{"formula": "germanium disulfide (GeS2)", "sg": "Pna21, #33", "case": "cell parameters taken from SiS2", "xc": "GGA-PBEsol", "remark": "without LO-TO splitting", "highest zone-center phonon [cm⁻¹]": 415}
{"formula": "AuPdIn", "sg": "C2/m, #12", "xc": "GGA-PBEsol", "remark": "without LO-TO splitting", "highest zone-center phonon [cm⁻¹]": 166}
{"formula": "CsRbO", "sg": "F-43m, #216", "xc": "HSE", "remark": "without LO-TO splitting", "highest zone-center phonon [cm⁻¹]": 142}
{"formula": "Ga2Al3N5", "sg": "Imm2, #44", "xc": "GGA-PBEsol", "formation energy [eV per atom]": -1.14}
{"formula": "Sc2TiRuAl2", "sg": "I4mm, #107", "xc": "vdW-DF-cx", "remark": "doubtful: it includes the strain energy of another functional's geometry", "formation energy [eV per atom]": -0.52}
{"formula": "InGa2P3", "sg": "I-4m2", "case": "at 8 GPa", "xc": "TASK", "calculated smallest direct gap [eV]": 2.287}
{"formula": "AlSiCN", "sg": "P3m1, #156", "case": "(0001) biaxial strain, ε = +2.4%", "xc": "vdW-DF-cx", "energy relative to the unstrained cell [meV/atom]": 18.50, "mean in-plane stress, positive in tension [GPa]": 11.15}
{"formula": "Na2HfBrI5", "sg": "I4mm, #107", "xc": "TASK", "remark": "doubtful", "hole mass (harmonic mean over directions) [m_e]": 1.212}